AlN (aluminum nitride), Al(N), charge +1, spin 3/2, about C3v symmetry, nucleus: N with 4 Al at 1.88 to 1.89 Å, 2.95 Å from the atom with the most spin, mean of 3 alike by HSE06 → isotropic ¹⁴N hyperfine coupling a 8.81 MHz, axial ¹⁴N hyperfine coupling b (A∥ = a + 2b) 1.46 MHz, quadrupole coupling eQVzz/h of ¹⁴N 0.40 MHz, field-gradient asymmetry η 0.40, net spin on the atom (in its Voronoi cell) 0.093 electrons, net s spin on the atom (in its PAW sphere) 0.009 electrons
beta-Si3N4 (P63/m), Si on N's site next to interstitial H, charge +1, spin 1/2, on the N site with 3 Si at a mean 1.74 Å, about Cs symmetry, nucleus: N with 3 Si at 1.72 to 1.75 Å, 2.9 Å from the atom with the most spin, mean of 2 alike by DD-PBE0 on HSE06 geometries (remark: this charge is never the stable one) → isotropic ¹⁴N hyperfine coupling a 7.03 MHz, axial ¹⁴N hyperfine coupling b (A∥ = a + 2b) 1.34 MHz, quadrupole coupling eQVzz/h of ¹⁴N -2.48 MHz, net spin on the atom (in its Voronoi cell) 0.025 electrons